Computed values

crystal & space group & system & functional & remark & lowest zone-centre optic mode frequency (negative when imaginary) [1/cm] \\
\hline
ordered PbS$_{0.5}$Se$_{0.5}$ & #166 & - & PBE & - & 34.65 \\
ordered Sc$_{0.8}$In$_{0.2}$N & #71 & - & PBEsol & - & 117.7 \\
CoNb$_{2}$O$_{6}$ & #136 & - & MACE-MPA-0 (machine-learned potential) & - & -117.1 \\
Mo$_{6}$CoCu & #200 & - & EAM (force field) & - & 141.6 \\
HfZr$_{5}$N$_{6}$ & #187 & - & PET-OMat-S (machine-learned potential) & - & 68.94 \\
K$_{3}$RbNa$_{4}$Se$_{4}$ & #215 & - & PET-OMat-S (machine-learned potential) & - & 24.52 \\
Ni$_{3}$HgC & #221 & - & PBE & - & 114.9 \\
L12 MnPt$_{3}$ & #221 & at a pressure of 6 GPa & PBE & - & 123.2 \\
MnNi$_{3}$F$_{8}$ & #10 & - & PET-OMat-S (machine-learned potential) & - & 90.43 \\
TaWC$_{2}$ & #123 & -0.75% (001) biaxial strain & PET-OMAD-S (machine-learned potential) & - & -114.7 \\
Nb$_{3}$VO$_{8}$ & #21 & - & SevenNet-0 (machine-learned potential) & doubtful: it relaxed to a cell whose proportions differ from the given one's by over 8% & 41.42 \\
cubic perovskite BaMoO3 & Pm-3m & at 20 GPa & WC & - & 174.7 \\